Simulation summary

non-crystalline SiO$_2$ with free OH at an areal density of 1.4 nm⁻², etch step (*O)2SiF2 + HF(g) + NH3(g) → (*O)SiF3 + *OH + NH3(g) (HF breaking the Si-O back bond, with NH3 as the proton's relay; once the site has reacted with 1 HF), Si site with initial bond lengths Si-F 1.58, 1.58 Å and Si-O 1.59, 1.61 Å, breaking the 1.59 Å bond, 1.45 nm² cell | transition-state theory on HSE06-D3(BJ)//r2SCAN+rVV10 (remark: r2SCAN+rVV10 missed its lab check on barriers; a barrierless path may exist; one patch of a glass that a learned potential made; one site of one small amorphous model; other bonds change too; the products lie above the transition state; the saddle may be that of another motion; the surface is metastable, as it has a lower form) | log10 of the rate constant of crossing the barrier in s⁻¹ (from an intermediate, 25 °C) 2.9 | log10 of the rate constant of crossing the barrier in s⁻¹ (from an intermediate, 250 °C) 7.8 | log10 of the rate constant of crossing the barrier in s⁻¹ (from an intermediate, 600 °C) 10.5
β-Si$_3$N$_4$(0001) terminated with 6.0 NH$_2$ and 6.0 NH groups per nm², reaction N-H* + N-Mg(C5H5)* → (N)2Mg* + CpH (later ligand exchange; following N-H* + MgCp2 → N-Mg(C5H5)* + CpH; the grafted Mg is bonded to one N and two NH2 of the surface), simulation box cross-sectional area: 1.50 nm2 | transition-state theory on HSE06-D3(BJ)//r2SCAN+rVV10 (remark: r2SCAN+rVV10 missed its lab check on barriers; the products lie above the transition state) | log10 of the rate constant of crossing the barrier in s⁻¹ (100 °C) -7.5 | log10 of the rate constant of crossing the barrier in s⁻¹ (200 °C) -3.1 | log10 of the rate constant of crossing the barrier in s⁻¹ (300 °C) -0.3 | log10 of the rate constant of crossing the barrier in s⁻¹ (400 °C) 1.7